DFT results

Formula  Space group  Theory  Energy of formation [eV/atom]
Ta3Ge5  No. 123  r²SCAN  0.32